Calculated properties

When Sr4Au4In3Ag (P1, #1) is calculated with GGA-PBEsol, the mean distance from In to its 10 nearest neighbours is 3.257 Å. We ran r²SCAN on Sr2MgAl2In (Cm, #8) and found that its mean distance from In to its 10 nearest neighbours is 3.282 Å and its mean distance from Al to its 10 nearest neighbours is 3.284 Å.